Calculated properties

r²SCAN predicts that a Ga atom (bonded to 4 O; 3.66 Å from the defect) at an O vacancy holding one H (charge +1; as H on metal; the missing O was bonded to 1 In, 1 Ga and 2 Zn; nearest metals Zn at 1.7 Å, Zn at 1.9 Å, Ga at 2.2 Å, In at 2.5 Å and Zn at 3.1 Å) in reduced-density amorphous InGaZnO4 (ρ = 4.75 g cm⁻³) (remark: such values missed their lab check; a learned potential made the glass; the sign means little, as η is near 1) has a ⁷¹Ga NMR quadrupolar coupling parameter C_Q of -27.9 MHz and an EFG tensor asymmetry of 0.92.